Within DD-r²SCANH with spin-orbit coupling, Cs2WO(O2)F4 in Cmc21 is found to have a calculated bandgap of 7.6 eV.
LaO in Cm was studied in r²SCAN+rVV10, where its ρ equals 7.19 g cm⁻³, its E_compound − E_competing phases equals 49 meV/atom, its atomisation energy per atom equals 6.62 eV atom⁻¹ and its density of states at the Fermi energy equals 0.47 per eV per atom.
YCr4C4 in I4/m was studied in DFT-r2SCAN, where its volume per atom equals 11 Å³/atom.
Al5Sb3Te3 in I212121 was studied in r²SCAN+rVV10, where its ΔE_f equals -0.4 eV atom⁻¹.
Within DFT-r2SCAN, Ba3La2Sb3 in P63/mcm is found to have a bulk modulus B of 35 GPa.
Li2TiSnO2(AsO4)2 in P21/m was studied in r²SCAN+rVV10, without spin-orbit coupling, over all directions, where its m_e* equals 9.29 m_e.
BaThS3 in Pnma was studied in DFT-r2SCAN, where its bulk modulus B equals 59 GPa.
the Heusler Pd2TiSn(331) surface in Fm-3m was studied in DFT-r2SCAN, where its WF equals 4.5 eV.
Within r²SCAN+rVV10, Ni2AlSe4 in P-3m1 is found to have a ΔE_f of -0.5 eV atom⁻¹.
Within DFT-r2SCAN, IrCu in Fd-3m is found to have a magnetic moment per atom of 0.0 μB per atom.
Ag2Ga3AlO6(OH)2 in Pm was studied in DFT-r2SCAN, where its magnetic moment per atom equals 0.0 μB per atom.
Within DFT-r2SCAN, Chevrel-phase ThMo6S8 is found to have a ρ of 6.42 g cm⁻³, an E_compound − E_competing phases of -29 meV/atom and an atomisation energy per atom of 5.33 eV atom⁻¹.
Within DFT-r2SCAN, Co2AlSi2 in P-3m1 is found to have a magnetic moment per atom of 0.0 μB per atom.
Within DFT-r2SCAN, the Sr4Zn4Ge19(100) surface in I-43m is found to have a surface energy γ of 0.8 J/m^2.
InAl15C4O16 in Pm was studied in DFT-r2SCAN, where its ΔE_f equals -2.4 eV atom⁻¹.
CsBa11Th4Au24Zn8 in P6/mmm (compare: mixture) was studied in DFT (LDA), where its V_0 (LDA) equals 25.08 Å³/atom and its LDA formation energy equals -0.598 eV atom⁻¹.
Within DFT-HSE06, Tl2Cd5Te8 in I-4m2 is found to have a calculated direct gap E_g^dir of 0.77 eV.
An interstitial H atom in AgAu2TaSe4 in P-42m was studied in r²SCAN+rVV10, against HSE06's band edges, where its depth of the donor charge transition level from the CBM equals 1.12 eV, its acceptor ionization energy equals 0.40 eV, its ionization energy of the deepest defect level, measured from the nearer band edge equals 0.40 eV and its defect formation energy of interstitial hydrogen in the +1 charge state for E_F at the top of the valence band equals 1.36 eV.
Ti3Si2N6 in R-3m (partner: Au(111)) was studied in r²SCAN+rVV10, where its r2SCAN+rVV10 work of adhesion W_ad with Au(111) equals 0.63 J/m^2, its W_ad/W_coh with Au(111) (r²SCAN+rVV10) equals 0.26 and its r2SCAN+rVV10 interfacial energy with Au(111) equals 0.80 J/m^2.
Ti2GeSi in Pmn21 was studied in DFT-r2SCAN, where its ρ equals 5.32 g cm⁻³, its E_compound − E_competing phases equals 30 meV/atom, its atomisation energy per atom equals 5.17 eV atom⁻¹ and its density of states at the Fermi energy equals 0.23 per eV per atom.
Within DFT-r2SCAN, a neutral N monovacancy in TiMoN2 in P63/mmc is found to have a net magnetic moment of the vacancy supercell relative to the pristine supercell of 0.00 μ_B.
La4Ni3O8 in I4/mmm was studied in r²SCAN+U, where its calculated bandgap equals 1.0 eV.
Within r²SCAN+rVV10, TlPa3O8 in P-3m1 is found to have a magnetic moment per atom of 0.0 μB per atom.
Within DFT-r2SCAN, MnFeSi2 in Fm-3m is found to have a ΔE_f of -0.2 eV atom⁻¹.
Within DFT-r2SCAN, the La9Pt26B10(105) surface in I4/mmm is found to have a surface energy γ of 1.5 J/m^2.
wolframite-type NiMoO4 was studied in r²SCAN+rVV10, where its volume per atom equals 10 Å³/atom.
Within DFT-HSE06, Nd3InSe6 in P21212 (remark: 4f levels left out) is found to have a calculated bandgap of 1.3 eV.
In the lab, SiO2 (quartz, P3121) shows a surface energy of 0.5 J/m² ((10-11) face, 77 K). Within r²SCAN+rVV10, the CHA-type SiO2(10-11) surface is found to have a surface energy γ of 1.0 J/m^2.
VP2O7 in I212121 was studied in r²SCAN+U, where its ρ equals 2.90 g cm⁻³ and its E_compound − E_competing phases equals 29 meV/atom.
Within r²SCAN+U, Na4Fe5Ge4Si3O24 in P1 is found to have a ρ of 4.10 g cm⁻³ and an E_compound − E_competing phases of 28 meV/atom.
IrSbP in P21 was studied in r²SCAN+rVV10, where its volume per atom equals 18 Å³/atom.
Within r²SCAN+rVV10, K14Zn3As6O in R-3 is found to have a magnetic moment per atom of 0.0 μB per atom.